DFT results

* Tl₂HgSnSe₄ in I-42m, temperature: 300, carriers: holes, doping: 19: AMSET in r2SCAN with spin-orbit coupling hole mobility at 300 K (AMSET) 21 cm² V⁻¹ s⁻¹, S (AMSET, p = 10¹⁹ cm⁻³, T = 300 K) 226 μV/K